Calculations on tetragonal PtPd4MgGe (space group P4/mmm) with r²SCAN yield a volume per atom of 15.8 Å3/atom.
With PET-OMat-S (machine-learned potential), we obtain for InGa4P4Sb (space group Imm2) a volume per atom of 23.4 Å3/atom.